DFT results

Compound  System  Functional  Remark  Nearest Cu neighbour distance from the B solute [Å]  Nearest Ta neighbour distance from the B solute [Å]  Bader charge on the B solute atom [e]  B solute Voronoi volume [Å^3]
boron at the coincidence-lattice interface of copper (111) with the tantalum-terminated (0001) face of WC-type TaN  energetically preferred site, 0.66 nm² of interface per solute atom, 4:3 surface cells matched at 30°, mismatch strain of -0.6% and -0.6% taken up by TaN  r²SCAN  an idealized interface, with no sites tried inside the TaN  2.03  2.39  -0.81  9.6